At the DFT (LDA) level, TiCoSi4 (space group Amm2) shows a DOS near EF (about ±0.2 eV) of 0.544 states/eV per atom.
According to DFT (LDA), CrFeB8 (space group P2/m, #10) ((001) biaxial strain, ε = -1.2%) (remark: doubtful: the average over energy may be far from the value at the Fermi level itself, and can even change the other way) has a DOS near EF (about ±0.2 eV) of 0.229 states/eV per atom.
When unstrained CoO (Fm-3m) is measured, the ordered moment is 3.8 μB (for Co, bulk). At the revPBE level, rock-salt CoO (lattice fixed to that of FeO) shows a DOS near EF (about ±0.2 eV) of 1.927 states/eV per atom, a ⟨vF⟩ of 0.892 10⁵ m/s, a spin polarization near EF of -91.81 % and a maximum atom-resolved spin moment of 2.673 μB.
According to DFT-PBEsol, Hf2WMoN4 (space group C2/m, #12) (+2.4% axial strain in the [010] direction) has a DOS near EF (about ±0.2 eV) of 0.258 states/eV per atom, an E_strain of 7.802 meV per atom and an axial stress under uniaxial loading (tensile positive) of 9.716 GPa.
At the DFT-PBE level, WSnO4 (space group P4/mmm, #123) ((110) biaxial strain, ε = +2.4%) shows a DOS near EF (about ±0.2 eV) of 0.641 states/eV per atom and an average of the two in-plane principal stresses (tension taken as positive) of 11.24 GPa.
According to DFT-PBEsol, TiNbCN (space group R3m, #160) has a DOS near EF (about ±0.2 eV) of 0.352 states/eV per atom.
At the DFT-PBE level, ZrTaNb2N4 (space group Pmm2, #25) (+2.4% biaxial (001) strain at constant perpendicular cell length) shows a DOS near EF (about ±0.2 eV) of 0.373 states/eV per atom.
According to DFT-PBE, CoNiRu (space group Imm2, #44) has a DOS near EF (about ±0.2 eV) of 1.229 states/eV per atom and a ⟨vF⟩ of 2.540 10⁵ m/s.
At the DFT (r2SCAN) level, TaNbC2 (space group R-3m, #166) (+3% axial strain in the [11-20] direction) shows a DOS near EF (about ±0.2 eV) of 0.333 states/eV per atom and a ⟨vF⟩ of 7.627 10⁵ m/s.
According to DFT-PBE, RhCu (space group P-6m2, #187) has a DOS near EF (about ±0.2 eV) of 1.351 states/eV per atom, a ⟨vF⟩ of 2.837 10⁵ m/s, a spin polarization near EF of -21.20 % and a maximum atom-resolved spin moment of 0.334 μB.
At the DFT-PBE level, LaAgZn (space group P-6m2, #187) shows a DOS near EF (about ±0.2 eV) of 0.774 states/eV per atom.
According to DFT-PBE, Hf2Zr2NbN5 (space group I4/mmm, #139) ((110) biaxial strain, ε = -2%) has a DOS near EF (about ±0.2 eV) of 0.316 states/eV per atom, an E_strain of 20.71 meV per atom and an average of the two in-plane principal stresses (tension taken as positive) of -14.69 GPa.